compound, symmetry, system, functional, remark, result
carbon-bridged OSG (SiCOH) with bridging CH2:O = 1:3 (model Si32C16O48H32), -, "reaction Si-C + HCl → Si-Cl + H-C of one molecule with one Si-C bond, scissile bond of 1.9 Å chosen to give a low-energy product, attacked Si center bearing 1 O and 3 C, departing C bearing 2 H and 2 Si, angled 108°, 109° and 117° from that bond", PBE0-D3(BJ) on r2SCAN+rVV10 geometries, the same calculation in r2SCAN+rVV10 missed its lab check on reaction energies; the glass is a bond-switching model, "reaction energy (from the free gas and the empty glass, negative if favourable) -1.11 eV"
amorphous 2:1:1 indium-gallium-zinc oxide, -, "O atom (bonded to 1 In and 2 Ga; 2.89 Å from the defect) at an O vacancy holding two H (charge +2; as one H on metal and a hydroxyl; the missing O was bonded to 3 In and 1 Zn; nearest metals Zn at 1.8 Å, In at 2.1 Å, In at 2.4 Å, In at 2.4 Å and Ga at 3.8 Å)", DFT-r2SCAN, such values missed their lab check; a learned potential made the glass, quadrupole coupling C_Q of ¹⁷O 4.65 MHz; field-gradient asymmetry η 0.28
TiN(001)/monoclinic HfO2(010)/TiN(001) capacitor with excess oxygen (3.7 atoms/nm²), -, N atom (bonded to 5 Ti at 2.08 to 2.19 Å; 2.9 Å from the defect's centre; in the electrode's outer plane) at F on N's site (in the electrode's outer plane) in a stack, DFT-r2SCAN, one small model of the interface, Bader charge of N (ground state) -1.68 e
the aqueous cleavage of the Ge-Ge bond of Ge(GeH3)(OH)2-GeH3 (a cluster model of germanium) by H2F3⁻, -, "3 further explicit waters, etchant at 1 mol/L, associative path", ωB97M-V/SMD//B3LYP-D4, this method missed its lab check, electronic energy of the reactant complex relative to the separated reactants -35.7 kJ/mol; electronic energy of the first transition state relative to the separated reactants (Ge-F forms) -16.7 kJ/mol; electronic energy of the first intermediate relative to the separated reactants (adduct) -22.5 kJ/mol; electronic energy of the second transition state relative to the separated reactants (Ge-Ge breaks) 53.6 kJ/mol; electronic energy of the second intermediate relative to the separated reactants (with the bond broken and a new group on the center) 49.2 kJ/mol; electronic energy of the third transition state relative to the separated reactants (2 H transfers) 70.9 kJ/mol
tetragonal LaPt2Ge2, -, relaxed using the r2SCAN functional, PBEsol + Boltzmann transport with a constant mean free path, the same calculation in r2SCAN missed its lab check; so anisotropic that a polycrystal's value can lie far from the mean, apparent carrier density from the size of the mean Hall coefficient at 295 K 20.2 ×10²² cm⁻³; Hall mobility at 295 K per nm of mean free path 0.233 cm²/(V s)
one Bi atom on free-standing pristine monolayer 1T-HfSe2, -, -, RPBE on r2SCAN+rVV10 geometries, the same calculation in r2SCAN+rVV10 missed its lab check; may not be converged, "binding energy (at its deepest site, against the free atom, positive if bound) 0.01 eV; energy relative to the free atom (at the transition state for passing through) 2.78 eV"
silicon (Si), -, "pair made of an interstitial H atom and Sb at a substitutional site, lowest-energy structure taken separately for each charge", DFT-r2SCAN, the pair may not be bound; one charge would lose its carrier to a band, transition level above valence band (+2/0) -0.16 eV; pressure coefficient of the transition level's height above the valence band (+2/0) -24 meV/GPa; pressure coefficient of the transition level's depth below the conduction band (+2/0) 7 meV/GPa
parallel bilayer of BN midway between Ab Bc and Ab Ca stacking, -, "8 GPa out-of-plane compression, bottom-to-top site notation, anions capitalized", optB86b-vdW, not checked against measurements; sensitive to the choice of valence shells, energy (enthalpy) relative to Ab Bc stacking 13.64 meV per unit cell; interlayer spacing between the facing atomic planes 2.920 Å
layered hexagonal (held flat) AlN with Mg on 8.33% of the cation sites and Ta on 4.17% of the cation sites, -, "stress-free, one quasi-random Al42Mg4Ta2N48 cell", r2SCAN+rVV10, -, volume per cation site 19.98 Å³; c/a ratio 1.253
bare Ru(0001), -, "TaCl5 adsorbed, 1.01 nm² cell", RPBE//r2SCAN+rVV10, not checked against measurements, molecular adsorption energy (negative if bound) -1.25 eV
cyclo[C(CCH3)CCHCHCH]* → cyclo[C(CCH3)CCCHCH]* + H* on Ni/Si-terminated NiSi(111), -, -, harmonic transition-state theory on RPBE//rev-vdW-DF2, -, "log10 of the forward rate constant in s⁻¹ (200 °C) 5.1; log10 of the forward rate constant in s⁻¹ (300 °C) 6.5; log10 of the forward rate constant in s⁻¹ (400 °C) 7.5; log10 of the backward rate constant in s⁻¹ (300 °C, per site at unit coverages) 3.0"
copper (Cu), Fm-3m, "P bound to a monovacancy, exposed to PH3 and H2 at 1 bar each, equilibrium vacancy population, compound formation suppressed", RPBE on rescaled r2SCAN geometries, not checked against measurements, log10 of the solubility in P atoms per host atom (100 °C) -3.0